First-principles data

[r²SCAN] amorphous InGaZnO4, O atom (bonded to 2 Ga and 2 Zn; 2.75 Å from the defect) at interstitial H (charge +1; as a hydroxyl; nearest metals Zn at 2.3 Å, Zn at 2.3 Å, Zn at 2.5 Å, In at 2.6 Å and Ga at 2.9 Å) (remark: not checked against measurements; a learned potential made the glass; without the cell's charged background, about 0.2 eV higher per unit of positive charge; with the core hole its sign may differ): initial-state O 1s binding-energy shift (relative to its element's mean in the defect-free film) = 0.76 eV, initial-state O 1s binding-energy shift (relative to the same atom without the defect) = 0.06 eV